First-principles data

crystal & system & method & remark & Fermi energy relative to the Si VBM at which charge states 0 and -1 are equally stable [eV] \\
\hline
Si-O• centre near the interface of SiO₂ on Si(001), model 4 & 7.4 Å deep in a-SiO₂, measured from interface 1 & TASK & one site in one model; one charge is only metastable; the same calculation in HSE06 missed its lab check & -0.43 \\